Simulation summary

When Nd3MgRu2 (P4/mmm) is calculated with GGA-PBE, the crystal density is 7.38 g/cm3, the formation energy ΔEcp relative to the most competing phases is 71 meV atom⁻¹ and the electronic density of states at the Fermi level N(EF) is 0.76 per eV per atom.